Q: What does GGA-PBE give for HfZr4C2N3 (#8) (under biaxial strain of -2.4% in the (001) plane, other dimensions fixed)?
A: The density of states N(E) averaged over approximately E_F ± 0.2 eV is 0.239 states/eV per atom, the elastic strain energy is 28.64 meV atom⁻¹ and the mean in-plane normal stress in the tension-positive convention is -16.37 GPa.

Q: What does GGA-PBEsol give for Ti3PtSi4 (#6) ((001) in-plane biaxial strain of +1.6%)?
A: The density of states N(E) averaged over approximately E_F ± 0.2 eV is 0.670 states/eV per atom, the elastic strain energy is 4.040 meV atom⁻¹ and the mean in-plane normal stress in the tension-positive convention is 2.850 GPa.

Q: What does GGA-PBE give for Cs2AuInBr6 (#225) (1.5 GPa)?
A: The density of states N(E) averaged over approximately E_F ± 0.2 eV is 0.143 states/eV per atom.

Task: estimate the GGA-PBE result for AuIn2Sb2 (#164) (2 GPa) (remark: doubtful: the cells may differ in a second way, such as a distortion that only some of them made, so their differences needn't come from the stated change).
Answer: density of states N(E) averaged over approximately E_F ± 0.2 eV 0.528 states/eV per atom

Task: estimate the GGA-PBEsol result for AuCo2BiO4 (#12) (under biaxial strain of -3% in the (001) plane, other dimensions fixed).
Answer: density of states N(E) averaged over approximately E_F ± 0.2 eV 0.295 states/eV per atom and mean in-plane normal stress in the tension-positive convention -13.49 GPa

Task: estimate the GGA-PBEsol result for TaWRh6 (P4/mmm).
Answer: density of states N(E) averaged over approximately E_F ± 0.2 eV 0.584 states/eV per atom

Task: estimate the r²SCAN result for Ni3Ag3Sn2 (#99).
Answer: density of states N(E) averaged over approximately E_F ± 0.2 eV 0.538 states/eV per atom

Q: What does MS2 give for Ni2NCl (#156)?
A: The density of states N(E) averaged over approximately E_F ± 0.2 eV is 0.749 states/eV per atom and the mean Fermi speed is 2.724 10⁵ m/s.

Task: estimate the revPBE+D3(BJ) result for InSb (#59) ((100) in-plane biaxial strain of +1%).
Answer: density of states N(E) averaged over approximately E_F ± 0.2 eV 0.600 states/eV per atom, mean Fermi speed 8.218 10⁵ m/s, elastic strain energy 1.835 meV atom⁻¹ and mean in-plane normal stress in the tension-positive convention 0.228 GPa

Q: What does GGA-PBE give for PtNi2 (#71)?
A: The density of states N(E) averaged over approximately E_F ± 0.2 eV is 1.514 states/eV per atom, the mean Fermi speed is 2.675 10⁵ m/s, the spin polarization near E_F is -73.85 %, the largest atomic spin magnetic moment is 0.759 μ_B, the Drude plasma energy ħω_p averaged over directions is 6.280 eV and the direction-averaged ρλ is 5.257 10⁻¹⁶ Ω m².

Task: estimate the GGA-PBEsol result for NiCu2Al (#166) (ε_[0001] = +1.5%, uniaxial).
Answer: density of states N(E) averaged over approximately E_F ± 0.2 eV 0.610 states/eV per atom, mean Fermi speed 4.419 10⁵ m/s, elastic strain energy 1.850 meV atom⁻¹ and uniaxial stress σ (positive in tension) 3.422 GPa

Q: What does GGA-PBE give for BaCaCd2O4 (P4/mmm)?
A: The density of states N(E) averaged over approximately E_F ± 0.2 eV is 0.098 states/eV per atom.

Task: estimate the r²SCAN result for B11 TiCu.
Answer: density of states N(E) averaged over approximately E_F ± 0.2 eV 0.578 states/eV per atom and mean Fermi speed 3.746 10⁵ m/s

Q: What does DFT-LDA give for Pd6GeSi2 (#189) (ε_[11-20] = +1.5%, uniaxial)?
A: The density of states N(E) averaged over approximately E_F ± 0.2 eV is 0.218 states/eV per atom, the elastic strain energy is 0.930 meV atom⁻¹ and the uniaxial stress σ (positive in tension) is 1.387 GPa.

Task: estimate the GGA-PBEsol result for ordered Zr0.5Ti0.5Si (#59) (8 GPa).
Answer: density of states N(E) averaged over approximately E_F ± 0.2 eV 0.383 states/eV per atom

Task: estimate the DFT-LDA result for diamond-cubic Ge.
Answer: density of states N(E) averaged over approximately E_F ± 0.2 eV 0.017 states/eV per atom